Calculations on a surface Hf atom (bonded to 6 O, and to F of the adsorbate; 1.0 Å below the adsorbate-free surface's top heavy atom; one of 2 alike) beside the adsorbed product of the step MoF6 → MoF5* + F* on clean monoclinic HfO2(-111) surface (coverage 0.76 per nm²) with r²SCAN ΔSCF on r²SCAN+rVV10 geometries (remark: its lab check passed, but had no case like this; the product may have lower forms; less sure for a transition metal in a compound) yield a Hf 4f7/2 binding energy shift relative to the substrate peak of 0.46 eV, an initial-state Hf 4f7/2 chemical shift referenced to the substrate signal of 0.34 eV and a core-hole screening contribution to the Hf 4f7/2 BE shift relative to the substrate signal of 0.12 eV.
With RPBE//rev-vdW-DF2, we obtain for the reaction Ru(tmm)(CO)3* → Ru(CO)3* + tmm* on Ru/Si-terminated CsCl-type RuSi(110) (tmm: trimethylenemethane) (remark: the saddle is mainly another motion than the bond's breaking) an Ea,app (from the gas-phase reactant) of 2.67 eV.
Calculations on an inhibitor layer of butyltrihydroxysilane (bound by Si(nBu)(OH)3 → SiC4H11O3* + ½ H2) on clean TiN(100) (1.78 nm² cell, 0.6 molecules per nm²) with r²SCAN+rVV10 (remark: its electronic state is in doubt) yield a fractional surface coverage by the molecules' van der Waals spheres of 0.24, a maximum pinhole diameter of 9.3 Å and an average elevation of the molecules' outermost atoms above the surface of 4.4 Å.
With HSE06, we obtain for Fe_Ti in anatase titanium dioxide (charge -2, spin 2, about D2d symmetry, nucleus: O with 2 Ti at 1.83 to 1.91 Å and 1 Fe at 2.04 Å, 2.04 Å from the atom with the most spin, mean of 4 alike) a ¹⁷O A-tensor eigenvalue of smallest magnitude of -11.6 MHz, a ¹⁷O principal hyperfine coupling constant (middle by magnitude) of -12.0 MHz, a ¹⁷O A-tensor eigenvalue of largest magnitude of -15.3 MHz and a core-polarization contribution to the ¹⁷O isotropic hyperfine coupling constant of 0.93 MHz.
With transition-state theory on rev-vdW-DF2//r²SCAN+rVV10, we obtain for the etch step (*Si)SiCl3 + *Si-Cl → *Si-*Si + SiCl4(g), where the two that stay were already bonded before the step (SiCl4 leaving, with a neighbour's Cl; once the site has reacted with 2 HCl) on Si(111), with one Cl on each top Si atom (1.15 nm² cell) (remark: r2SCAN+rVV10 missed its lab check on barriers; includes the strain of a crowded layer) a log10(k/s⁻¹) for barrier crossing at 25 °C of 9.2, a log10(k/s⁻¹) for barrier crossing at 250 °C of 11.2 and a log10(k/s⁻¹) for barrier crossing at 600 °C of 12.2.
Calculations on adsorbed atomic H on Ni/Si-terminated, (111)-oriented NiSi predosed with Si to a coverage of 2.6 × 10¹⁴ adatoms/cm² (1.16 nm² cell) with rev-vdW-DF2 yield a shortest H–Si bond length between adsorbate and surface of 1.50 Å.
Calculations on a single Rh adatom on α-cristobalite SiO2(101) with 4.9 single silanols per nm² (unreacted with the surface) with HSE06+D3(BJ)//r²SCAN+rVV10 (remark: the same calculation in r2SCAN+rVV10 missed its lab check; may include a change of the surface itself) yield an energy released on adsorbing a free atom from vacuum (positive if exothermic) of 0.99 eV.
Calculations on an adlayer of C6H6 on Mo/Si-terminated tetragonal MoSi2(110) (1.61 nm² cell) with rev-vdW-DF2 yield a φ (coverage 0.6 nm⁻²) of 4.13 eV, an average Bader charge per adsorbate at a coverage of 0.6 nm⁻² of -0.05 e, a φ (coverage 1.2 nm⁻²) of 3.92 eV, an average Bader charge per adsorbate at a coverage of 1.2 nm⁻² of -0.07 e, a φ (coverage 1.9 nm⁻²) of 3.79 eV and an average Bader charge per adsorbate at a coverage of 1.9 nm⁻² of -0.09 e.
Calculations on the (10-10) 180° domain wall in R3c LiTaO3 (the X wall, at +1% biaxial strain across the polar axis) with r²SCAN+rVV10 (remark: not checked against measurements) yield a computed bandgap energy (of a single domain, on the supercell's k-mesh) of 4.35 eV, a computed bandgap energy (with the walls, on the supercell's k-mesh) of 3.95 eV, a valence-band offset relative to a single domain of 0.05 eV and a CBM shift with respect to the single domain of -0.35 eV.
Calculations on the first transition state in the aqueous oxidation of the Si-H bond of Si(SiH3)3-H (a cluster model of silicon) by H2O2 (3 further explicit waters, etchant at 1 mol/L, multistep oxidation; at this point: Si-O forms and 2 H transfers) with B3LYP-D4/C-PCM yield a Si-H bond distance (bond to the leaving group) of 1.496 Å, an abs(ν_imag) of 38 1/cm, an internuclear distance of the nascent Si–O bond of 2.115 Å and an angle between the forming bond and the leaving-group bond of 82 deg.
Calculations on thermal ALD of Ni2Si on Ni-terminated δ-Ni2Si(100) (axes b < a < c) from Ni(iPr-dad)2, then SiCl4, then H2 (doses: 10 Pa for 2 s then 100 Pa for 10 s then 100 Pa for 10 s, with 5 s purges, iPr-dad: 1,4-diisopropyl-1,4-diazabutadiene) with a mean-field microkinetic model on r²SCAN+rVV10//rev-vdW-DF2 (worse than guessing on published processes) (remark: this model missed its lab check; growth from the precursor alone may be false; the model has no sink for the precursor's carbon, so any that stays limits growth; no growth of Ni2Si, with solid Si3N4 favoured; that may be false, as this functional puts deposition too far uphill) yield a net Ni loading per cycle at T = 100 °C of 0.00 atoms/nm² and a net Si loading per cycle at T = 100 °C of 0.00 atoms/nm².
Calculations on (Ti, C)-codoped AlN in the layered hexagonal structure (buckling fixed at zero, 4.17% cation and 4.17% anion substitution, respectively) (stress-free, one quasi-random Al46Ti2C2N46 cell) with r2SCAN (remark: not checked against measurements) yield a lattice parameter a of 3.305 Å and a c lattice parameter of 4.163 Å.
With HSE06, we obtain for V_La in rhombohedral perovskite lanthanum aluminate (in its lowest form at each charge) (remark: rough, as the host's stress is far from linear; not checked against measurements) a d(ET − EV)/dp, -2/-3 level of 1 meV/GPa and a shift per unit pressure of the (-2/-3) trap depth measured from the conduction band edge, EC − ET of -10 meV/GPa.
With PBEsol (partly with r²SCAN force constants) + T-matrix and Boltzmann transport, we obtain for Ti_Ga in ZnInGaO4 (indium gallium zinc oxide) (R3m, #160) (ordered model, charge +1, no free-carrier scattering, 1e20 defects/cm³, averaged over directions) (remark: the same calculation in r2SCAN missed its lab check on dopants that give free carriers; the defect's scattering is probably a little low; the real, disordered material conducts heat much less well) a lattice contribution to the thermal conductivity at 200 K of 38.8 W m⁻¹ K⁻¹, a lattice contribution to the thermal conductivity at 400 K of 15.8 W m⁻¹ K⁻¹ and a lattice contribution to the thermal conductivity at 600 K of 9.85 W m⁻¹ K⁻¹.
Calculations on *MoO(OH) + *H → *MoO + *H2O on Mo(321) with optB88-vdW//rev-vdW-DF2 (remark: this method puts whole depositions too far uphill) yield a reaction energy at infinite separation of the adsorbed species of 1.29 eV.
Calculations on V_Si in β-silicon nitride (net spin 1 μB at charge -1 and 0 μB at charge -2) with HISS (remark: from an extrapolated curve; such barriers missed their lab check, and real ones can be far lower) yield a classical activation energy for hole capture at charge -2, from the CC diagram of 0.48 eV.
Calculations on Cu/Rh(111) (single Cu adatom, 0.25 ML C) with RPBE (remark: not checked against measurements; the added element's arrangement is assumed) yield an Ed (hopping, easiest direction) of 0.334 eV.
With ωB97X-D3(BJ), we obtain for gaseous RuCpMe⁻ (doublet, anion of: (cyclopentadienyl)(methyl)ruthenium) (remark: a ground state's spin is unsure) a zero-point energy correction of 3.187 eV.
Calculations on a Hf atom (in C9H24HfN3; bonded to 3 N, and to Si of the surface) of the adsorbed product of the step Si-H* + Hf(NEtMe)4 → Si-Hf(NEtMe)3* + HNEtMe on Si0.5Ge0.5(100)-2×1 with 1 ML of H (one on every dimer atom) (coverage 0.82 per nm²) with r²SCAN ΔSCF on r²SCAN+rVV10 geometries (remark: its lab check passed, but had no case like this; one random arrangement of the alloy; its calibration, in a metal, may not carry over; the product may have lower forms; less sure for a transition metal in a compound) yield a Hf 4f7/2 BE (vs. E_vac of the adsorbate-free surface, one-point calibration to experiment) of 20.01 eV.
With LAK on r²SCAN geometries, we obtain for an O atom (bonded to 2 In and 1 Ga; 2.33 Å from the defect) at an O vacancy (charge +2; the missing O was bonded to 3 In and 1 Ga; nearest metals Ga at 2.0 Å, In at 2.3 Å, In at 2.5 Å, In at 2.7 Å and In at 3.3 Å) in In-Ga-O in the amorphous phase (In:Ga at. ratio 1:1) (remark: such values missed their lab check; a learned potential made the glass) a ¹⁷O C_Q of 6.14 MHz.
With r²SCAN+rVV10, we obtain for P42/nmc tetragonal ZrO2 containing 3.12% gallium and 3.12% tantalum on the metal sites (stress-free, one quasi-random Zr30GaTaO64 cell) an effective coordination number of O of 3.2 and a mean bond length around O of 2.133 Å.
Calculations on Cr-doped wurtzite AlN with Cr on 4.17% of cation sites (stress-free, one quasi-random Al46Cr2N48 cell, lowest unconstrained path found for polarization reversal in 48 formula units) with r²SCAN+rVV10 yield a VTS per cation of 21.27 Å³, a transition-state c/a ratio of 1.608 and a computed bandgap energy (at the transition state) of 0.88 eV.
Calculations on the V + W system (two neutral atoms in free space) (lowest electronic state found, relative to the separate atoms) with scalar-relativistic r²SCAN (remark: not checked against measurements) yield an interaction energy ΔE_int at 0.3 Å of 9476.7 eV, an interaction energy ΔE_int at 0.35 Å of 6315.7 eV, an interaction energy ΔE_int at 0.4 Å of 4300.9 eV, an interaction energy ΔE_int at 0.45 Å of 2994.7 eV, an interaction energy ΔE_int at 0.5 Å of 2139.9 eV and an interaction energy ΔE_int at 0.6 Å of 1161.2 eV.
Calculations on the reaction TaCp(CO)* → Ta(Cp)* + CO* on Al-terminated Al3Ta(110) with harmonic transition-state theory on optB88-vdW//rev-vdW-DF2 (remark: the same calculation in rev-vdW-DF2 missed its lab check on barriers; a much lower path may exist; an earlier saddle may be higher) yield a log10(kf/s⁻¹) at 200 °C of -4.4, a log10(kf/s⁻¹) at 300 °C of -1.3, a log10(kf/s⁻¹) at 400 °C of 0.9 and a log10 of the reverse reaction rate per site in s⁻¹ at unit coverages and 300 °C of 7.7.
Calculations on the gas-phase reaction MnCp(CO)2(PF3) → MnCp(CO)(PF3) + CO with PBE0-D3(BJ) yield an initial-state Mn-C bond length for the ligand that is lost of 1.772 Å, a summed Wiberg-Mayer bond order to the departing ligand of 1.03, a k_rel (relaxed force constant) of the bond undergoing dissociation of 344 N/m, a q_Bader(leaving ligand) in the reactant of -0.26 e and an unrelaxed electronic dissociation energy of 261 kJ mol⁻¹.
With BEEF-vdW on rev-vdW-DF2 geometries, we obtain for an ordered monolayer of the amine C12H27N (R-NH2 → RNH2*, R = dodecyl) on bare (0001)-oriented cobalt surface (4.76 molecules per nm², 1 per cell) (remark: this kind of calculation missed its lab check; such changes were mostly too negative) a work function difference (coated minus uncoated) of -2.88 eV.
With r²SCAN on r²SCAN+rVV10 geometries, we obtain for a surface Ru atom (bonded to 2 H and 9 Ru, and to O of the adsorbate; level with the adsorbate-free surface's top heavy atom; one of 3 alike) beside reacted HCHO (turned into CH3O (with H from the slab, on Ru)) on Ru(0001), with a full layer of H in fcc hollows (coverage 0.99 per nm²) (remark: other products may be lower) a Bader atomic charge q(Ru) in the electronic ground state of 0.29 e and an atoms-in-molecules (AIM) charge on Ru with the core vacancy present and its charge counted of -0.03 e.
With PBEsol ΔSCF on r²SCAN geometries, we obtain for Ga on Al's site next to O on N's site in wurtzite AlN (P63mc) (charge -1, atom: Al with 1 O at 1.76 Å and 3 N at 1.87 to 1.89 Å, 1.8 Å from the defect) (remark: such values missed their lab check, which had only other elements) an Al 2p core-electron binding energy shift (ΔCEBE) relative to the pristine lattice of -0.28 eV.
With HSE06-D3(BJ) on r²SCAN+rVV10 geometries, we obtain for an antiparallel bilayer of PtS2 on HfS2 in AbC CbA stacking (sites lettered from the bottom, anions in capitals, strained to a common lattice) (remark: not checked against measurements; sensitive to the layer spacing, which this method didn't relax) a stacking energy with respect to AbC AcB of 122.92 meV per unit cell.
Calculations on Ge_Zn-H complex near the a-Al2O3/a-InGaZn4O7 interface (2.3 Å into the amorphous InGaZn4O7 from interface 1) with r2SCAN (remark: one site in one model; shallow levels aren't counted; its depth differs with its charge) yield a stable charge q between the valence and conduction band edges of a-InGaZn4O7 of 3 e.
Calculations on the surface reaction Al(N(CH3)2)F(ads) → AlF(ads) + N(CH3)2(ads) on IrAl(110) with Al/Ir termination with harmonic transition-state theory on rev-vdW-DF2 (remark: this method missed its lab check on barriers) yield a log10(kf/s⁻¹) at 200 °C of 4.5, a log10(kf/s⁻¹) at 300 °C of 5.9, a log10(kf/s⁻¹) at 400 °C of 6.9 and a log10 of the reverse reaction rate per site in s⁻¹ at unit coverages and 300 °C of 9.9.
Calculations on gaseous GeCl3(OMe)⁻ (doublet, anion of: trichloro(methoxy)germane) with ωB97X-D3(BJ) yield a maximum bond angle θ(Cl-Ge-O) of 101 deg.